Simulation summary

Formula	Case	Method	Remark	log10 of the thermal desorption rate constant k_des in s⁻¹ at 200 °C	log10 of the thermal desorption rate constant k_des in s⁻¹ at 300 °C	log10 of the thermal desorption rate constant k_des in s⁻¹ at 400 °C
Al(CH3CH(CH2)CH3)2(Me-amd) adsorbed on Al/Cu-terminated θ-CuAl2(101)	Me-amd: N,N'-dimethylacetamidinate	detailed balance with unit sticking on r2SCAN+rVV10//rev-vdW-DF2	the same calculation in rev-vdW-DF2 missed its lab check on binding energies	1.8	5.0	7.2
HF on the (001) face of Al/Cu-terminated η2-CuAl in the b < c < a setting	-	detailed balance with unit sticking on r2SCAN+rVV10//rev-vdW-DF2	the same calculation in rev-vdW-DF2 missed its lab check on binding energies	9.7	10.6	11.2